r²SCAN run on SrAuGe2 (space group Cmcm) finished: elastic tensor component C11 = 81.1 GPa, elastic tensor component C12 = 42.7 GPa, elastic tensor component C13 = 49.5 GPa, elastic tensor component C22 = 114 GPa, elastic tensor component C23 = 76.7 GPa, elastic tensor component C33 = 77.7 GPa
r²SCAN run on MgAg6 (space group R-3m) (remark: elastically unstable) finished: elastic tensor component C11 = 145 GPa, elastic tensor component C12 = 75.6 GPa, elastic tensor component C13 = 55.8 GPa, elastic tensor component C33 = 167 GPa, elastic tensor component C44 = 15.2 GPa, elastic tensor component C14 = 27.6 GPa
r²SCAN run on orthorhombic Ag2SO4 (space group Fddd) finished: elastic tensor component C44 = 6.6 GPa, elastic tensor component C55 = 14.9 GPa, elastic tensor component C66 = 9.2 GPa
r2SCAN+U run on Bi2CoRuO8 (space group Cmmm) finished: elastic tensor component C44 = 66.3 GPa, elastic tensor component C55 = 86.5 GPa, elastic tensor component C66 = 33.6 GPa
r²SCAN run on La2Rh2Ga (space group Cmce) finished: elastic tensor component C44 = 9.1 GPa, elastic tensor component C55 = 13.1 GPa, elastic tensor component C66 = 6.1 GPa
r²SCAN run on LaRh2Sb (space group R-3m) finished: elastic tensor component C11 = 167 GPa, elastic tensor component C12 = 75.4 GPa, elastic tensor component C13 = 71.0 GPa, elastic tensor component C33 = 112 GPa, elastic tensor component C44 = 15.7 GPa, elastic tensor component C14 = -8.3 GPa
r2SCAN+rVV10 run on Ta2PtTe6 (space group C2/m) finished: elastic tensor component C11 = 48.3 GPa, elastic tensor component C12 = 30.9 GPa, elastic tensor component C13 = 41.0 GPa, elastic tensor component C22 = 56.5 GPa, elastic tensor component C23 = 32.0 GPa, elastic tensor component C33 = 56.2 GPa
r²SCAN run on Ag2Al13 (space group P-1) finished: elastic tensor component C24 = -1.5 GPa, elastic tensor component C25 = -1.7 GPa, elastic tensor component C26 = -0.1 GPa, elastic tensor component C34 = -3.4 GPa, elastic tensor component C35 = -1.1 GPa, elastic tensor component C36 = 1.6 GPa
r2SCAN+rVV10 run on C14H14ClN (space group P-1) finished: elastic tensor component C45 = -0.7 GPa, elastic tensor component C46 = -0.3 GPa, elastic tensor component C56 = -1.0 GPa
r2SCAN+U run on Ba2NiNbO6 (space group Fm-3m) finished: elastic tensor component C11 = 194 GPa, elastic tensor component C12 = 112 GPa, elastic tensor component C44 = 98.6 GPa
r²SCAN run on AsSO5 (space group P-1) finished: elastic tensor component C45 = 16.6 GPa, elastic tensor component C46 = -2.5 GPa, elastic tensor component C56 = 12.8 GPa
r²SCAN run on cesium tetrafluorobromate (space group Immm) finished: elastic tensor component C44 = 1.0 GPa, elastic tensor component C55 = 7.1 GPa, elastic tensor component C66 = 3.9 GPa
r²SCAN run on CaNi2Zn2 (space group I4/mmm) finished: elastic tensor component C11 = 129 GPa, elastic tensor component C12 = 40.3 GPa, elastic tensor component C13 = 79.0 GPa, elastic tensor component C33 = 140 GPa, elastic tensor component C44 = 24.4 GPa, elastic tensor component C66 = 29.0 GPa
r2SCAN+rVV10 run on La4PtPS2 (space group P2/m) finished: elastic tensor component C11 = 107 GPa, elastic tensor component C12 = 58.4 GPa, elastic tensor component C13 = 61.3 GPa, elastic tensor component C22 = 122 GPa, elastic tensor component C23 = 62.1 GPa, elastic tensor component C33 = 118 GPa
r2SCAN+rVV10 run on C6H18B10O2 (space group P-1) finished: elastic tensor component C44 = 6.8 GPa, elastic tensor component C55 = 6.3 GPa, elastic tensor component C66 = 8.4 GPa, elastic tensor component C14 = 0.4 GPa, elastic tensor component C15 = 0.8 GPa, elastic tensor component C16 = -0.9 GPa
r²SCAN run on ErHP4O12 (space group P2_1/c) finished: elastic tensor component C44 = 22.7 GPa, elastic tensor component C55 = 32.5 GPa, elastic tensor component C66 = 40.8 GPa, elastic tensor component C15 = 13.4 GPa, elastic tensor component C25 = 2.9 GPa, elastic tensor component C35 = 9.3 GPa